DFT results

DFT (r2SCAN) run on monoclinic In2Se3 in #9 finished: ρ = 5.15 g/cm^3, E_hull (compound itself excluded from the hull) = -19 meV/atom, cohesion energy = 3.16 eV atom⁻¹ [observed: In2Se3 (phase not stated): density 5.67 g/cm³ (300 K), cohesive energy 3.05 eV per atom (heats of formation)]
HSE06+D3 run on tetragonal CrS in #87 finished: calculated smallest direct band-gap energy Eg,dir = 1.32 eV, ρ = 3.80 g/cm^3 [observed: CrS (phase not stated): density 3.97 g/cm³ (powder)]